| Formula | System | Method | Remark | Result |
|---|---|---|---|---|
| C_Ta defect at a depth of 3.3 Å in N-terminated ε-TaN(10-11) | C shifts off the site during geometry optimization | r²SCAN+rVV10 on rescaled rev-vdW-DF2 geometries | the same calculation in rev-vdW-DF2 missed its lab check on pure metals | E_sub (C from CH₄(g) − 2 H₂(g), Ta to Ta(s)) 7.09 eV |
| perovskite CaTiO3 with 6 Sn for Ti in 8 formula units | one quasi-random cell, stress-free, space group P21 | DD-PBE0 on r²SCAN+rVV10 geometries | not checked against measurements | computed electronic band gap 5.2 eV |